We ran r²SCAN+DMFT at 600 K, paramagnetic on MgRuO4 in Cmcm (double counting: following, bands: r2scan, kelvin: 600) and found that its maximum single-axis long-lived local moment of the paramagnetic phase from DMFT is 1.23 Bohr magnetons and its largest unscreened (instantaneous) local moment along one axis within DMFT is 1.92 Bohr magnetons.

We ran r²SCAN+DMFT at 600 K, paramagnetic on double perovskite Sr₂CuTeO₆ (double counting: following, kelvin: 600) and found that its maximum single-axis long-lived local moment of the paramagnetic phase from DMFT is 0.85 Bohr magnetons and its largest unscreened (instantaneous) local moment along one axis within DMFT is 0.94 Bohr magnetons.

We ran r²SCAN+DMFT at 600 K, paramagnetic on GaRuO<sub>4</sub> in Cmmm (double counting: following, bands: r2scan, kelvin: 600) and found that its maximum single-axis long-lived local moment of the paramagnetic phase from DMFT is 2.32 Bohr magnetons and its largest unscreened (instantaneous) local moment along one axis within DMFT is 2.64 Bohr magnetons.

We ran r²SCAN+DMFT at 600 K with U = 4.8 eV, paramagnetic on Mg<sub>2</sub>RuO<sub>4</sub> in P4<sub>1</sub>22 (u: 4.8, double counting: following, bands: r2scan, kelvin: 600) and found that its maximum single-axis long-lived local moment of the paramagnetic phase from DMFT is 1.72 Bohr magnetons and its largest unscreened (instantaneous) local moment along one axis within DMFT is 2.06 Bohr magnetons.

We ran r²SCAN+DMFT at 600 K, paramagnetic on BaCo2(AsO4)2 in R-3 (double counting: following, kelvin: 600) and found that its maximum single-axis long-lived local moment of the paramagnetic phase from DMFT is 2.86 Bohr magnetons and its largest unscreened (instantaneous) local moment along one axis within DMFT is 2.89 Bohr magnetons.

We ran r²SCAN+DMFT at 600 K with J = 1.1 eV and no U on the anions, paramagnetic on Sc<sub>2</sub>IrO<sub>6</sub> in P4<sub>2</sub>/mnm (j: 1.1, double counting: following, bands: r2scan, kelvin: 600) and found that its maximum single-axis long-lived local moment of the paramagnetic phase from DMFT is 1.77 Bohr magnetons and its largest unscreened (instantaneous) local moment along one axis within DMFT is 2.238 Bohr magnetons.

We ran r²SCAN+DMFT at 600 K with a fixed double counting, paramagnetic on Sr<sub>2</sub>Ru<sub>3</sub>O<sub>8</sub> in C2/m (double counting: fixed, bands: r2scan, kelvin: 600) and found that its maximum single-axis long-lived local moment of the paramagnetic phase from DMFT is 1.13 Bohr magnetons and its largest unscreened (instantaneous) local moment along one axis within DMFT is 1.78 Bohr magnetons.

When BaZnCoF7 in P21/c (double counting: following, bands: pbesol, kelvin: 600) is calculated with PBEsol+DMFT at 600 K, paramagnetic, the maximum single-axis long-lived local moment of the paramagnetic phase from DMFT is 3.80 Bohr magnetons and the largest unscreened (instantaneous) local moment along one axis within DMFT is 3.82 Bohr magnetons.